Q: What does r2SCAN give for monoclinic zirconium iridium platinum hydride ZrIrPtH7 (C2/m)?
A: The calculated density is 8.07 g/cc, the ΔE vs. competing phases is 90 meV/atom, the cohesive energy is 3.72 eV/atom and the electronic DOS g(EF) is 0.09 per eV per atom.

Q: What does r²SCANh give for tetragonal thallium barium copper oxide TlBa4Cu3O8 (I4/mmm)?
A: The ΔEf is -1.80 eV/atom.

Q: What does r²SCAN+rVV10 give for Al3AsO6 (P-3)?
A: The calculated density is 4.03 g/cc, the ΔE vs. competing phases is 9 meV/atom and the cohesive energy is 5.98 eV/atom.

Q: What does HSE06 give for trigonal vanadium bromide VBr2 (P-3m1)?
A: The band gap narrowing due to parallel spin alignment (HSE06) is 0.25 eV and the FM-state bandgap (HSE06) is 3.78 eV.

Task: estimate the mBJ result for rhombohedral W2Te3Se (R3m).
Answer: calculated Eg (mBJ) 1.02 eV

Q: What does PBE give for hexagonal intermetallic Ta2Fe3Co (P6_3/mmc)?
A: The ΔEf is -0.23 eV/atom.

Task: estimate the r²SCAN+U result for V3O4F (Cc).
Answer: magnetic moment 0.00 Bohr magnetons per atom

Task: estimate the r2SCAN result for orthorhombic NiMn(CN)4 (Immm).
Answer: calculated Eg^dir 1.45 eV

Q: What does PBE give for NiTi2S4 (C2/m)?
A: The bulk modulus B0 is 89 GPa.

Task: estimate the PBEsol with Hubbard-I f levels result for EuOF (R-3m).
Answer: DFT+Hubbard-I bandgap, when zero or bounded by a 4f state 3.8 eV

Q: What does r²SCAN+U give for tetragonal iron fluoride FeF4 (P4_2/mnm)?
A: The calculated density is 3.42 g/cc and the ΔE vs. competing phases is 69 meV/atom.

Task: estimate the r2SCAN result for CaPtAl2 (Cmcm).
Answer: calculated density 6.01 g/cc, ΔE vs. competing phases -35 meV/atom, cohesive energy 4.67 eV/atom and electronic DOS g(EF) 0.38 per eV per atom

Task: estimate the r²SCAN+rVV10 result for FeTiO4 (Cmmm).
Answer: cell volume per atom 10.1 A^3/atom

Q: What does r²SCAN+rVV10 give for Zr3Te3SeS (R-3m)?
A: The smallest principal plasma frequency is 0.33 eV, the max. eigenvalue of the ωp tensor is 2.74 eV, the RMS Fermi velocity vF,rms is 4.54 10⁵ m/s, the ρλ is 48.2 10⁻¹⁶ Ω m², the resistivity × electron MFP, best axis is 32.5 10⁻¹⁶ Ω m² and the transport spin polarization (negative if minority spins dominate) is 0.0 %.

Task: estimate the r2SCAN result for orthorhombic gadolinium cobalt nickel boride GdCoNi3B (Cmmm).
Answer: cell volume per atom 12.3 A^3/atom

Q: What does r2SCAN give for α-LiBO2 (no spin)?
A: The ΔEf is -2.55 eV/atom.
In experiments on LiBO2 (P21/c), the formation enthalpy is -1032.2 kJ/mol (298.15 K).